First-principles data

compound & system & method & remark & result \\
\hline
NiSi2(111) contact to Si(111) in the type-B epitaxial orientation, with carbon substituted for silicon at the interface & sheet concentration of 1.95×10¹⁴ atoms/cm² & HSE06 & another sort of site lies lower; a lone dopant may differ; an idealized interface; the same calculation in r2SCAN failed its lab check & segregation energy relative to bulk silicon 0.00 eV; segregation energy from bulk NiSi2 -2.19 eV; partitioning energy (bulk NiSi2 minus bulk Si) 2.19 eV; ΔΦBn (doped − undoped) 0.00 eV \\
hafnium substitutional impurity on the silicon site at the interface between SiO2 and 4H-SiC(0001) & sheet concentration of 1.74×10¹⁴ atoms/cm² & r2SCAN & a nearly equal site gives another shift; an idealized interface; this method failed its lab check & segregation energy from bulk 4H-SiC -3.20 eV \\
interstitial H at the Al0.25Ga0.75N/GaN(0001) interface & sheet concentration of 2.85×10¹⁴ atoms/cm² & HSE06 & - & segregation energy from bulk GaN 0.00 eV; segregation energy from bulk Al0.25Ga0.75N 0.02 eV; partitioning energy (bulk Al0.25Ga0.75N minus bulk GaN) -0.01 eV; shift of the VBO and CBO (Al0.25Ga0.75N − GaN) -0.09 eV \\
Ga in place of Si at the interface of CaF2 on Si(111) & 1.95×10¹⁴ per cm² & HSE06 & a nearly equal site gives another shift; this method puts another site lower; an idealized interface; this method failed its lab check & segregation energy relative to bulk silicon -0.10 eV \\
Al-on-Ga or Al-on-In substitutional defect at the interface of In0.25Ga0.75N on (0001) GaN & sheet concentration of 2.85×10¹⁴ atoms/cm² & r2SCAN & - & segregation energy from bulk GaN -0.07 eV; segregation energy from bulk In0.25Ga0.75N 0.01 eV; partitioning energy (bulk In0.25Ga0.75N minus bulk GaN) -0.08 eV; shift of the VBO and CBO (In0.25Ga0.75N − GaN) 0.04 eV \\
Al-doped NiSi(010)/Si(001) interface (Al on Si site) & sheet concentration of 1.69×10¹⁴ atoms/cm² & HSE06 & an idealized interface; the same calculation in r2SCAN failed its lab check & segregation energy relative to bulk silicon -1.78 eV; segregation energy from bulk NiSi -0.20 eV; partitioning energy (bulk NiSi minus bulk Si) -1.59 eV; ΔΦBn (doped − undoped) 0.02 eV \\
Sn_Ga at the Au(001)/β-Ga2O3(100) interface & sheet concentration of 0.71×10¹⁴ atoms/cm² & r2SCAN & an idealized interface; this method failed its lab check on Si and Ge & segregation energy relative to bulk β-Ga2O3 -1.27 eV; ΔΦBn (doped − undoped) 0.14 eV \\
Tl_Ge or Tl_Si at the Si0.75Ge0.25/Si(110) interface & sheet concentration of 1.19×10¹⁴ atoms/cm² & HSE06 & the alloy is an ordered stand-in & segregation energy relative to bulk silicon -0.12 eV; segregation energy from bulk Si0.75Ge0.25 0.03 eV; partitioning energy (bulk Si0.75Ge0.25 minus bulk Si) -0.15 eV \\
Pt in place of Sc at the interface of Sc3Si5(11-20) on Si(001) & 1.12×10¹⁴ per cm² & r2SCAN & another sort of site lies lower; an idealized interface; this method failed its lab check & segregation energy from bulk Sc3Si5 -0.91 eV; ΔΦBn (doped − undoped) 0.07 eV \\
interstitial fluorine at the interface of Si0.75Ge0.25 grown on (001)-oriented silicon & sheet concentration of 1.69×10¹⁴ atoms/cm² & HSE06 & the alloy is an ordered stand-in & segregation energy relative to bulk silicon -0.04 eV; segregation energy from bulk Si0.75Ge0.25 0.00 eV; partitioning energy (bulk Si0.75Ge0.25 minus bulk Si) -0.04 eV \\
N in place of Ge or Si at the interface of Ge on Si0.25Ge0.75(001) & 0.79×10¹⁴ per cm² & r2SCAN & another sort of site lies lower; the alloy is an ordered stand-in & segregation energy from bulk Si0.25Ge0.75 -0.02 eV; segregation energy relative to bulk germanium -0.12 eV \\
N in place of Si at the interface of NiSi(001) on Si(001) & 1.12×10¹⁴ per cm² & HSE06 & another sort of site lies lower; a nearly equal site gives another shift; the contact is strongly strained; the reference site may not be converged; this method puts another site lower; an idealized interface; the same calculation in r2SCAN failed its lab check & segregation energy from bulk NiSi -4.42 eV \\